SO<sub>3</sub> (space group P2<sub>1</sub>/c, monoclinic), +4.5% shear strain between [001] and [010] | BEEF-vdW | strain energy: 0.570 meV/atom | shearing stress: 0.281 GPa
IrSb<sub>3</sub> (space group Im-3, cubic), -2.4% biaxial strain in the (111) plane | DFT-PBEsol | strain energy: 18.81 meV/atom | average in-plane normal stress (+ tensile, − compressive): -5.180 GPa
Cs<sub>3</sub>KAu<sub>2</sub>AsP (space group Pm, monoclinic), -2% biaxial strain in the (001) plane | DFT-PBEsol | strain energy: 1.532 meV/atom | average in-plane normal stress (+ tensile, − compressive): -0.387 GPa
Sc<sub>2</sub>InAlN<sub>4</sub> (space group Pm, monoclinic), +1.5% biaxial strain in the (010) plane | r2SCAN+rVV10 | strain energy: 3.855 meV/atom | average in-plane normal stress (+ tensile, − compressive): 3.302 GPa
AlB<sub>2</sub>N<sub>3</sub> (space group Imm2, orthorhombic), +1% biaxial strain in the (010) plane | DFT (r2SCAN) | strain energy: 2.859 meV/atom | average in-plane normal stress (+ tensile, − compressive): 6.743 GPa
RbKZnSn (space group P2<sub>1</sub>/m, monoclinic), +3.6% biaxial strain in the (001) plane, other dimensions held | DFT (r2SCAN) | strain energy: 8.304 meV/atom | average in-plane normal stress (+ tensile, − compressive): 0.906 GPa
ordered Ge<sub>0.5</sub>Si<sub>0.5</sub>C (space group R3m, rhombohedral), +0.5% uniaxial strain along [0001] | DFT (r2SCAN) | strain energy: 0.403 meV/atom | stress along the uniaxial loading direction (positive for tension): 2.337 GPa
Ba<sub>2</sub>Rh<sub>2</sub>Si<sub>3</sub>Ge<sub>3</sub> (space group C2, monoclinic), -0.75% uniaxial strain along [001] | PET-OMAD-S (machine-learned potential) | strain energy: 0.372 meV/atom | stress along the uniaxial loading direction (positive for tension): -0.818 GPa
zinc-blende Si<sub>0.5</sub>Ge<sub>0.5</sub>, +1.2% uniaxial strain along [001] | MS2 | strain energy: 1.313 meV/atom | stress along the uniaxial loading direction (positive for tension): 1.456 GPa
Ba3SrTa2O9 (space group P-3m1), +2.4% biaxial strain in the (10-10) plane, other dimensions held | DFT-PBEsol | strain energy: 11.47 meV/atom | average in-plane normal stress (+ tensile, − compressive): 4.641 GPa
ordered Cs<sub>0.25</sub>K<sub>0.75</sub>Cl (space group Cmmm, orthorhombic), +4.5% biaxial strain in the (010) plane, other dimensions held | DFT-PBEsol | strain energy: 15.52 meV/atom | average in-plane normal stress (+ tensile, − compressive): 1.436 GPa
Sc6As2PSe3 (space group C2/m), +1.2% uniaxial strain along [100] | PET-OMat-S (machine-learned potential) | strain energy: 1.212 meV/atom | stress along the uniaxial loading direction (positive for tension): 1.578 GPa
Rb<sub>2</sub>KTeH (space group P4/mmm, tetragonal), +3% uniaxial strain along [100], other dimensions held | SG4 | strain energy: 2.736 meV/atom | stress along the uniaxial loading direction (positive for tension): 0.895 GPa
corundum V<sub>2</sub>O<sub>3</sub> (space group R-3c, rhombohedral), -3% biaxial strain in the (10-10) plane, other dimensions held | hybrid DFT (HSE06) (remark: doubtful) | strain energy: 31.57 meV/atom | average in-plane normal stress (+ tensile, − compressive): -17.72 GPa
chalcopyrite CuGaTe2 (space group I-42d), +1% uniaxial strain along [100] | DFT-PBEsol | strain energy: 0.396 meV/atom | stress along the uniaxial loading direction (positive for tension): 0.479 GPa
rock-salt SnTe, +1% uniaxial strain along [110] | DFT (LDA) | strain energy: 0.586 meV/atom | stress along the uniaxial loading direction (positive for tension): 0.618 GPa
thortveitite-type Sc<sub>2</sub>Ge<sub>2</sub>O<sub>7</sub> (space group C2/m, monoclinic), +1.5% biaxial strain in the (100) plane | DFT-PBEsol | strain energy: 3.024 meV/atom | average in-plane normal stress (+ tensile, − compressive): 2.580 GPa
KSnH (space group Ama2, orthorhombic), -2% biaxial strain in the (001) plane | DFT (LDA) | strain energy: 2.746 meV/atom | average in-plane normal stress (+ tensile, − compressive): -0.890 GPa
Cu<sub>2</sub>CdTiS<sub>4</sub> (space group I-42m, tetragonal), -1.5% uniaxial strain along [100] | DFT (r2SCAN) | strain energy: 0.561 meV/atom | stress along the uniaxial loading direction (positive for tension): -0.586 GPa
ε-InSe, +1% uniaxial strain along [11-20] | r2SCAN+rVV10 | strain energy: 0.539 meV/atom | stress along the uniaxial loading direction (positive for tension): 0.585 GPa
BaSrCu2S2F2 (space group P4mm), +2.4% shear strain between [110] and [001] | DFT-PBEsol | strain energy: 1.264 meV/atom | shearing stress: 0.980 GPa
HfAg<sub>5</sub> (space group P4/mmm, tetragonal), +1% biaxial strain in the (001) plane | r2SCAN+SOC (remark: doubtful) | strain energy: 1.071 meV/atom
Ga<sub>2</sub>AlNP<sub>2</sub> (space group P3m1, trigonal), +1% biaxial strain in the (0001) plane | TM (remark: doubtful: the cell isn't fully relaxed) | strain energy: 4.144 meV/atom | average in-plane normal stress (+ tensile, − compressive): 2.326 GPa
ordered Sc<sub>0.5</sub>Al<sub>0.5</sub>N (space group P4/mmm, tetragonal), +2.4% biaxial strain in the (001) plane | DFT (r2SCAN) | strain energy: 14.74 meV/atom | average in-plane normal stress (+ tensile, − compressive): 9.530 GPa
CdI2-type HfS<sub>2</sub>, -0.75% biaxial strain in the (0001) plane | DFT (LDA) | strain energy: 1.517 meV/atom | average in-plane normal stress (+ tensile, − compressive): -1.366 GPa
zinc-blende ZnS (space group F-43m, cubic), +1.5% shear strain between [110] and [001] | DFT (LDA) | strain energy: 0.617 meV/atom | shearing stress: 0.715 GPa
ordered Sn<sub>0.25</sub>Si<sub>0.75</sub> (space group Cm, monoclinic), +1.5% biaxial strain in the (001) plane | DFT (r2SCAN) | strain energy: 5.144 meV/atom | average in-plane normal stress (+ tensile, − compressive): 2.303 GPa
ordered Si<sub>1.5</sub>Ge<sub>0.5</sub>C<sub>3</sub> (space group Cm, monoclinic), -1.5% biaxial strain in the (100) plane | OFR2 | strain energy: 7.516 meV/atom | average in-plane normal stress (+ tensile, − compressive): -7.438 GPa
half-Heusler HfPdSn, +1.2% biaxial strain in the (111) plane | PET-OMat-S (machine-learned potential) | strain energy: 4.157 meV/atom | average in-plane normal stress (+ tensile, − compressive): 2.552 GPa
cubic CdO<sub>2</sub> (space group Pa-3, cubic), -2.4% biaxial strain in the (110) plane | DFT (r2SCAN) | strain energy: 7.331 meV/atom | average in-plane normal stress (+ tensile, − compressive): -3.896 GPa
brownmillerite Sr<sub>2</sub>In<sub>2</sub>O<sub>5</sub> (space group Ima2, orthorhombic), -1.6% uniaxial strain along [100] | DFT (r2SCAN) | strain energy: 1.304 meV/atom | stress along the uniaxial loading direction (positive for tension): -1.677 GPa
HgP<sub>2</sub> (space group Pna2<sub>1</sub>, orthorhombic), +0.75% uniaxial strain along [001] | DFT (r2SCAN) | strain energy: 0.268 meV/atom | stress along the uniaxial loading direction (positive for tension): 0.494 GPa